Calculated properties

formula & case & theory & remark & result \\
\hline
the reaction cyclo[CH2CH2CHCHCH]* → CpH* + H* on Si-terminated PtSi(011) (axes b < a < c) & - & RPBE//rev-vdW-DF2 & not checked against measurements & reaction energy (each species adsorbed separately) -0.34 eV \\
decomposition of adsorbed Ru(C$_2$H$_5$)(CO)$_2$ to adsorbed Ru(C$_2$H$_5$)(CO) and adsorbed CO on the Ru(0001) surface & - & r2SCAN+rVV10//rev-vdW-DF2 & this method puts whole depositions too far uphill & reaction energy (each species adsorbed separately) -0.09 eV \\
a-HfO$_2$ with an OH site density of 6.7 sites/nm² & reaction [C6H13S]* + HfCl4 → Cl* + [C6H13S]HfCl3 at a full inhibitor layer of hexanethiol (bound by HexSH + OH* → C6H13S* + H2O; 4.2 per nm²), simulation cell cross-section 1.19 nm² & optB88-vdW//r2SCAN+rVV10 & not checked against measurements; one patch of a glass that a learned potential made; other bonds change too; the separated products may be too high & reaction energy (from the separated reactants to the separated products) 0.57 eV \\
hydroxylated ($\bar{1}$11) surface of monoclinic ZrO$_2$, with 4.5 bridging OH groups per nm² & reaction O-H* + Zr(NMe2)4 → O-Zr(NMe2)3* + HNMe2 (Zr(NMe2)4 = tetrakis(dimethylamido)zirconium), simulation cell cross-section 1.33 nm² & HSE06-D3(BJ)//r2SCAN+rVV10 & not checked against measurements & reaction energy (from the separated reactants to the adsorbed products) -3.59 eV; reaction energy (from the separated reactants to the separated products) -3.59 eV; desorption energy of the gaseous product 0.00 eV \\
Si$_{27}$C$_{18}$O$_{45}$H$_{54}$ model of organosilicate glass (SiCOH) with a methyl-to-silicon ratio of 2:3 & reaction Si-O + HCl → Si-Cl + H-O of one molecule with one Si-O bond, lowest located in a site search for this bond type & r2SCAN+rVV10 & this method missed its lab check on reaction energies; the glass is a bond-switching model & reaction energy (from the free gas and the empty glass, negative if favourable) -0.25 eV \\
cyclo[CCH$_2$CH$_2$CHCHCH$_2$CH$_2$CH]* → cyclo[CCH$_2$CH$_2$CHCCH$_2$CH$_2$CH]* + H* on Ir(111) & - & optB88-vdW//rev-vdW-DF2 & not checked against measurements & reaction energy (each species adsorbed separately) -0.37 eV \\
W(110) surface reaction step Al(CH$_3$)$_3$Cl(s) + WCl$_5$(s) → Al(CH$_3$)$_2$Cl(s) + W(CH$_3$)Cl$_5$(s), with (s) denoting an adsorbed surface species & - & rev-vdW-DF2 & this method puts whole depositions too far uphill; a bond is so stretched that an adsorbate may be little more than its pieces & reaction energy (each species adsorbed separately) 3.05 eV \\
the reaction Al(CH3)3* → Al(CH3)2* + CH3* on Ni(111) & - & rev-vdW-DF2 & this method puts whole depositions too far uphill & reaction energy (each species adsorbed separately) -0.44 eV \\
SiH$_2$Cl$_2$(a) → SiH$_2$Cl(a) + Cl(a) on the Mo(111) facet & - & r2SCAN+rVV10//rev-vdW-DF2 & not checked against measurements & reaction energy (each species adsorbed separately) -2.46 eV \\
clean Si(001)-2×1 & reaction C2H4(g) → C2H4* (addition to dangling bonds; one C atom bonds to each site) at neighbouring atoms of two dimers in one row (bare Ge and bare Ge), 2.36 nm² cell & HSE06-D3(BJ)//r2SCAN+rVV10 & not checked against measurements; a state with two lone dangling bonds may have a lower, spin-polarized form & reaction energy (from the separated reactants to the product) -1.41 eV \\
SiCl$_3$(ads) → SiCl$_2$(ads) + Cl(ads) on NiSi(111) with mixed Ni/Si termination & - & RPBE//rev-vdW-DF2 & not checked against measurements & reaction energy (each species adsorbed separately) -0.58 eV \\
H$_2$O(a) → OH(a) + H(a) on the Al-terminated (110) face of Al$_3$Ti & - & optB88-vdW//rev-vdW-DF2 & not checked against measurements & reaction energy (each species adsorbed separately) -0.99 eV \\